Calculated properties

- BiGaO3 [R3c]: PBEsol (remark: doubtful: it includes the strain energy of another functional's geometry) ΔEf -1.68 eV atom⁻¹